[DFT (PBEsol)] tetragonal C₂TaV in P4/mmm, tetragonal: bulk modulus K = 329 GPa
[PET-OMAD-S (machine-learned potential)] tetragonal C₂MoTi in P4/mmm, tetragonal, on the lattice of TiZrC2: bulk modulus K = 170 GPa